Calculated properties

InGaZnO4 in the R3m structure with 25% Ta occupancy of the Ga positions (dopant density 3.1×10²¹ cm⁻³), crystal with Ga and Zn in separate layers, periodic array of neutral dopants, at the undoped r2SCAN lattice, no spin-orbit coupling by HSE06 on r2SCAN geometries (remark: this method missed its lab check; dopant states pin the Fermi level, so the carrier count is an estimate) → band-filling shift of the absorption edge for as many electrons in the rigid bands of the dopant-free host 2.400 eV, optical effective mass m*_opt from rigidly filling the undoped host's conduction band with as many electrons 0.686 m0, bare plasma energy for the same number of electrons in the rigid bands of the undoped host 3.00 eV
amorphous InGaZnO4, O atom (bonded to 1 In, 1 Ga and 1 Zn; 2.63 Å from the defect) at an O vacancy holding one H (charge -1; as H on metal; the missing O was bonded to 2 Ga and 1 Zn; nearest metals In at 2.0 Å, In at 2.1 Å, In at 2.4 Å, Ga at 2.8 Å and Ga at 3.5 Å) by r2SCAN (remark: not checked against measurements; a learned potential made the glass; it may ionize in a larger cell; metals trap two of the electrons, and in HSE06 such forms are almost never as stable as charge +1; without the cell's charged background, about 0.2 eV higher per unit of positive charge; with the core hole its sign may differ) → initial-state O 1s binding energy relative to the average for oxygen in the defect-free film -0.01 eV, ΔE_B(O 1s, initial state) with respect to the same site in the defect-free cell -0.40 eV
Mo-terminated A15 Mo3Al(001) / 4 atomic planes of hcp Ru(0001) / Mo-terminated A15 Mo3Al(001) junction, listed from the bottom up, matched at 4:15:4 surface cells, strained by up to 2.3%, each crystal's close-packed rows turned from the last one's by 14° then 14° by r2SCAN + Landauer transport (remark: this method missed its lab check on sharp joins of pure metals; an idealized interface; a layer is distorted or partly rebuilt; it has moments that may be an artifact; a lower structure may exist) → specific resistance (resistance × area) 3.46 fΩ m², mean probability of electron backscattering at the interface 65.7 %, area-normalized Landauer conductance 0.1897 ×10¹⁵ S/m²
tetragonal (P42/nmc) phase of ZrO2 with cation-site Y on 3.12% of cation sites and anion-site F on 1.56% of anion sites, stress-free, one quasi-random Zr31YO63F cell by r2SCAN (remark: not checked against measurements) → short lattice constant of the pseudocubic cell 5.103 Å, b_pc (a_pc ≤ b_pc ≤ c_pc) 5.103 Å, largest of the three pseudocubic cell lengths 5.234 Å